{"formula": "clean molybdenum (110) surface", "case": "reaction [C6H5N]H* + SiH2(NEt2)2 → [C6H5N]SiH2(NEt2)* + HNEt2 (SiH2(NEt2)2 = bis(diethylamino)silane) at a full inhibitor layer of aniline (bound by aniline → C6H6N* + ½ H2; 2.6 per nm²), 1.54 nm² cell", "xc": "rev-vdW-DF2//r²SCAN+rVV10", "remark": "not checked against measurements", "reaction energy with the products still adsorbed, referenced to the separated reactants [eV]": -0.14, "reaction energy including product desorption, relative to the separated reactants [eV]": 0.10}
{"formula": "rearranged configuration of clean monoclinic HfO2(001) after Br-for-O substitution (0.9 O nm⁻², 2 Br per O)", "case": "1.05 nm² cell", "xc": "r²SCAN+rVV10", "HOMO level of the slab's upper half relative to vacuum [eV]": -7.75, "LUMO level of the upper half of the slab relative to vacuum [eV]": -3.44}
{"formula": "bare (100) face of TiN", "case": "reaction [C2H2N3]* + MoCl5 → Cl* + [C2H2N3]MoCl4* at a full inhibitor layer of 1,2,4-triazole (bound by triazole → C2H2N3* + ½ H2; 5.6 per nm²), 1.78 nm² cell", "xc": "rev-vdW-DF2//r²SCAN+rVV10", "remark": "not checked against measurements; from a constrained structure, not a true saddle; its electronic state is in doubt", "activation energy from the adsorbed state [eV]": 4.97}
{"formula": "non-polar orthorhombic (Pbcn) HfO2 with N on 6.25% of the anion sites and compensating vacancies on 3.12% of the O sites", "case": "stress-free, Hf32O58N4 cell", "xc": "HSE06 on r²SCAN+rVV10 geometries", "remark": "not checked against measurements", "ΔE_HOMO relative to the polar Pca2_1 phase, aligned at the anions [eV]": -0.15, "E_CBM − E_CBM(polar Pca21 phase), aligned at the anions [eV]": -0.56}
{"formula": "clean (010)-oriented NiSi surface (Pnma convention, b shorter than a and c)", "case": "Ru atom (in C10H10Ru; bonded to H and 9 C, and to Si of the surface) of reacted RuCp2 (rearranged), coverage 0.89 per nm²", "xc": "r²SCAN ΔSCF on r²SCAN+rVV10 geometries", "remark": "its lab check passed, but had no case like this; the thin slab distorts; the surface is metastable, as it has a lower form; its calibration, in a metal, may not carry over; other products may be lower; less sure for a transition metal in a compound", "Ru 3d5/2 core-electron binding energy (CEBE) from E_F on a scale anchored to one measured line [eV]": 281.07}
{"formula": "*CH3NCCH2 → *CH3NCCH + *H on RuAl(100) (Al-terminated)", "xc": "rev-vdW-DF2", "d_TS(C-H), breaking bond [Å]": 1.54, "absolute value of the transition-state imaginary frequency, frozen slab [cm⁻¹]": 1347, "net Bader charge of the adsorbate at the transition state [e]": -2.04, "zero-point energy correction to the forward activation energy [eV]": -0.18}
{"formula": "CoSi2", "sg": "Fm-3m", "case": "free-standing 1.23 nm thick (111) film, 12 atomic layers, both faces Si-terminated and cut 0.77 Å above the next Co layer, with 8.2 H atoms/nm² adsorbed in an ordered layer on the top face", "xc": "DFT (r2SCAN)", "geometry-optimised interlayer separation (layers 1 and 2 from the top) [Å]": 0.466, "geometry-optimised interlayer separation (layers 2 and 3 from the top) [Å]": 0.892, "geometry-optimised interlayer separation (layers 3 and 4 from the top) [Å]": 1.504}
{"formula": "the aqueous equilibrium [FeCl3(H2O)2]⁻ + Cl⁻ ⇌ [FeCl4]²⁻ + 2 H2O", "xc": "LC-ωPBE-D3(BJ)/SMD//B3LYP-D4 with no outer waters", "remark": "the same calculation in ωB97M-V/SMD missed its lab check; the method's mean absolute error on like measurements is 8.8 log units", "log stability constant (log₁₀ K) at 25 °C": 6.9}
{"formula": "tetragonal HfO2:Si,Ce (P42/nmc, 6.25% Si and 6.25% Ce relative to all cations)", "case": "stress-free, one quasi-random Hf28Si2Ce2O64 cell", "xc": "r²SCAN+rVV10", "remark": "this method missed its lab check; the tetragonal cell is distorted, and is tetragonal only on average; the cell is held, and may deform if free; linear only in small fields", "mean static relative permittivity at constant strain": 42.0, "lowest principal clamped static permittivity ε^S": 19.2, "middle eigenvalue of the static dielectric tensor at fixed strain": 48.4, "largest principal static relative permittivity ε^S": 58.3}
{"formula": "antiparallel bilayer of WS2 in AbA AcA stacking", "case": "sites lettered from the bottom, anions in capitals", "xc": "optB86b-vdW", "remark": "not checked against measurements; sensitive to the choice of valence shells", "energy measured from that of the AbA BaB registry [meV per unit cell]": 65.53, "vertical distance between the nearest atomic planes of adjacent layers [Å]": 3.619}
{"formula": "tetragonal (P42/nmc) Hf0.5Zr0.5O2 with Gd on 12.5% of the cation sites and compensating vacancies on 3.12% of the O sites", "case": "clamped to the polar phase's (111) plane at 0% biaxial strain, in its own lowest orientation, one quasi-random Hf14Zr14Gd4O62 cell", "xc": "DFT (PBEsol)", "remark": "not checked against measurements; the tetragonal cell is distorted, and is tetragonal only on average; nearer to cubic than to tetragonal", "shortest lattice parameter of the pseudocubic cell [Å]": 5.125, "length of the middle pseudocubic axis [Å]": 5.133, "largest pseudocubic lattice parameter [Å]": 5.150}
{"formula": "ZrO2:Y (6.25 cat%) in the monoclinic P21/c phase with compensating V_O on 1.56% of sites", "case": "clamped to the polar phase's (001) plane at 0% biaxial strain, in its own lowest orientation, one quasi-random Zr30Y2O63 cell", "xc": "DFT (LDA)", "remark": "not checked against measurements", "shortest lattice parameter of the pseudocubic cell [Å]": 5.032, "length of the middle pseudocubic axis [Å]": 5.220, "largest pseudocubic lattice parameter [Å]": 5.266}
{"formula": "Ag1 Te3", "sg": "Im-3m", "case": "r2SCAN structure", "xc": "LAK + Boltzmann transport with a constant mean free path", "remark": "the same calculation in r2SCAN missed its lab check; without dispersion, so weakly bound layers or chains may lie too far apart; the lattice has imaginary phonons at 295 K in one or more functionals", "apparent Hall density at T = 295 K based on the magnitude of the average R_H [×10²² cm⁻³]": 4.65, "295 K Hall mobility per nm of MFP [cm2/V·s]": 1.09}
{"formula": "CH3CH2CH2CH3 on Al/Sc-terminated Al3Sc(111)", "xc": "detailed balance with unit sticking on rev-vdW-DF2", "remark": "this method missed its lab check on binding energies", "log10 of the rate constant for desorption in s⁻¹ at 200 °C": 11.5, "log10 of the rate constant for desorption in s⁻¹ at 300 °C": 12.2, "log10 of the rate constant for desorption in s⁻¹ at 400 °C": 12.6}
{"formula": "clean copper (111) surface", "case": "reaction SiMe2(NMe2)2 → SiMe2(NMe2)* + NMe2* (SiMe2(NMe2)2 = bis(dimethylamino)dimethylsilane), 0.88 nm² cell", "xc": "r²SCAN+rVV10", "remark": "this method missed its lab check on barriers; a lower path may exist; crowded by its periodic images", "activation energy from the adsorbed state [eV]": 1.39, "E_TS relative to the separated reactants [eV]": 0.23}
{"formula": "bare W(110)", "case": "reaction Hf(NMe2)4 → C8H23HfN4* + H* (by C-H scission; Hf(NMe2)4 = tetrakis(dimethylamido)hafnium) at a full inhibitor layer of trimethoxy(phenyl)silane (bound by SiPh(OMe)3 → SiC9H13O3* + ½ H2; 1.3 per nm²), 1.48 nm² cell, gas at 10 Pa", "xc": "transition-state theory on rev-vdW-DF2//r²SCAN+rVV10", "remark": "not checked against measurements; with estimated vibrations", "k_B T² d ln k/dT for the reaction from the adsorbed state at 250 °C [eV]": 0.69, "log10 of the first-order rate constant for reaction of the adsorbed species, in s⁻¹, at 250 °C": 1.9, "log10 of the reaction probability per surface collision at 250 °C": -9.3}
{"formula": "amorphous InGaZnO4 (a-InGaZnO4)", "case": "O atom (bonded to 3 In; 1.81 Å from the defect) at interstitial H (charge +1; as a hydroxyl; nearest metals Ga at 2.4 Å, In at 2.5 Å, In at 2.7 Å, In at 2.9 Å and In at 3.0 Å)", "xc": "HSE06 on r²SCAN geometries", "remark": "such values missed their lab check; a learned potential made the glass", "C_Q(¹⁷O) [MHz]": 4.13}
{"formula": "amorphous mixed oxide of indium, gallium and zinc in the atomic proportions 4:2:3", "case": "O atom (bonded to 2 In and 2 Ga at 1.85 to 2.29 Å), defect-free, quenched sample 4", "xc": "DFT (r2SCAN)", "remark": "such values missed their lab check; a learned potential made the glass", "C_Q(¹⁷O) [MHz]": 2.94, "EFG asymmetry parameter η": 0.54}
{"formula": "beta-silicon nitride", "case": "(C(Si)–H(i)) defect complex, charge 0, spin 1/2, about Cs symmetry, nucleus: Si with 4 N at 1.72 to 1.80 Å, 2.93 Å from the atom with the most spin, mean of 2 alike", "xc": "DD-PBE0 on HSE06 geometries", "remark": "this charge is never the stable one", "integrated spin magnetization in the atom's Voronoi volume [electrons]": 0.022}
{"formula": "amorphous Al2O3 with 7.2 F per nm²", "case": "reaction Ru(tmm)(CO)3 → Ru(tmm)(CO)2* + CO (Ru(tmm)(CO)3 = tricarbonyl(trimethylenemethane)ruthenium), 1.11 nm² cell, gas at 10 Pa", "xc": "transition-state theory on ωB97M-V//r²SCAN+rVV10", "remark": "r2SCAN+rVV10 missed its lab check on sticking probabilities; one patch of a glass that a learned potential made; the slab has a lower form", "log10 of the net turnover frequency in s⁻¹ at 150 °C, neglecting competing reactions": -7.6, "log10 of the net turnover frequency in s⁻¹ at 250 °C, neglecting competing reactions": -6.3, "log10 of the net turnover frequency in s⁻¹ at 350 °C, neglecting competing reactions": -5.4, "log10 of the net turnover frequency in s⁻¹ at 450 °C, neglecting competing reactions": -4.8}
{"formula": "Σ3 (110)/(114)[1-10] asymmetric tilt GB in B1-TiC", "xc": "RPBE", "remark": "not checked against measurements; may depend on the cell's size", "grain boundary energy [J m⁻²]": 1.586}
{"formula": "Li1 Pt7", "sg": "Fm-3m", "xc": "LAK", "remark": "not checked against measurements", "resistivity–mean free path product, constant-λ approximation [×10⁻¹⁶ Ω m²]": 5.47}
{"formula": "Si–O bond cleavage by H3PO4 in the low-k organosilicate cluster model Si(CH3)3-OH in aqueous solution", "case": "3 further explicit waters, etchant at 1 mol/L, direct path with no adduct", "xc": "ωB97M-V/C-PCM//B3LYP-D4", "remark": "this method missed its lab check", "complexation free energy at 25 °C (reactant complex minus separated reactants) [kJ mol⁻¹]": 21.7, "relative Gibbs energy of the post-reaction complex (25 °C, separated reactants as zero) [kJ mol⁻¹]": 1.3}
{"formula": "hydroxylated MgO(111), with 13.1 bridging OH per nm²", "case": "reaction OH* + aniline → NHPh* + H2O (surface group's replacement), 0.91 nm² cell", "xc": "HSE06-D3(BJ)//r²SCAN+rVV10", "remark": "not checked against measurements", "adsorption energy before reaction, E(adsorbed) − E(separated) [eV]": -0.72}
{"formula": "ruthenium", "sg": "P63/mmc", "case": "freestanding 2.99 nm thick membrane with (0001) surface orientation, made, 14 atomic layers, with 7.9 N atoms/nm² adsorbed in an ordered layer on the top face, 300 K, current along [11-20]", "xc": "RPBE on rescaled r²SCAN geometries", "remark": "not checked against measurements", "conductance per unit width in the ballistic limit (Fermi energy shifted by -0.2 eV) [G₀/nm]": 45.7, "conductance per unit width in the ballistic limit (Fermi energy shifted by -0.1 eV) [G₀/nm]": 47.6, "conductance per unit width in the ballistic limit (Fermi energy shifted by +0.1 eV) [G₀/nm]": 49.4, "conductance per unit width in the ballistic limit (Fermi energy shifted by +0.2 eV) [G₀/nm]": 51.3}
{"formula": "rhombohedral perovskite lanthanum aluminate", "case": "V(La) defect, in its lowest form at each charge", "xc": "DD-r²SCAN", "remark": "rough, as the host's stress is far from linear; the supercell may bias an open shell's anisotropy; not checked against measurements", "dE_f/dε_∥ ((001) biaxial strain, tension positive, charge state -1, E_F = E_VBM) [meV/%]": -1, "strain derivative of the defect formation energy for uniaxial stress along [100] (tensile strain positive), charge state -1, E_F at the VBM, minimum over defect orientations [meV/%]": -22, "maximum strain derivative of the defect formation energy over orientations, uniaxial tension along [100], charge state -1, Fermi level at the VBM [meV/%]": 43}
{"formula": "polar orthorhombic (Pca21) Hf0.5Zr0.5O2 with Ge on 6.25% of the cation sites", "case": "(001) film at -1% biaxial strain, one quasi-random Hf15Zr15Ge2O64 cell", "xc": "r²SCAN+rVV10", "O effective coordination number": 3.3, "d_mean(O), bond length [Å]": 2.106}
{"formula": "unmodified WO3(001) in the monoclinic phase", "case": "ordered monolayer of the alcohol C8H18O (R-OH → RO* + H*, R = octyl, H* on a surface anion)", "xc": "optB88-vdW on rev-vdW-DF2 geometries", "remark": "not checked against measurements; a small difference, which magnifies errors; at one density or more, protons moved, so the layer isn't quite the equation's product", "reaction energy per additional molecule as coverage goes from 1.84 to 3.69 nm⁻² (negative if favourable) [eV]": -2.2}
{"formula": "Mo(CH3NCH2)(N(CH3)2) adsorbed on Mo/N-terminated β-Mo2N(001)", "xc": "r²SCAN+rVV10//rev-vdW-DF2", "remark": "the same calculation in rev-vdW-DF2 missed its lab check", "formation energy relative to Mo(s), CH4(g), NH3(g) and H2(g) [eV]": 2.67}
{"formula": "ionizing electron–Mg(SH) collision yielding SH⁺ + Mg + 2e in the gas phase", "xc": "r²SCAN-D4//ωB97X-D3(BJ)", "remark": "not checked against measurements", "thermodynamic energy threshold E_thr at 0 K [eV]": 12.61}
{"formula": "gas-phase ion-pair formation e⁻ + SeH(NEtMe) → SeH⁻ + NEtMe⁺ (rearranged) + e⁻", "xc": "ωB97M-V//ωB97X-D3(BJ)", "remark": "not checked against measurements", "thermodynamic energy threshold E_thr at 0 K [eV]": 5.07}
{"formula": "hcp titanium", "case": "Ge(Ti) defect", "xc": "RPBE", "remark": "the same calculation in PBEsol missed its lab check", "defect relaxation volume [Å³]": -4.8, "rate of change of formation energy with (001) in-plane biaxial tensile strain [meV/%]": 47, "∂E_form/∂ε for [100] uniaxial loading with free lateral relaxation, tensile strain positive [meV/%]": 14}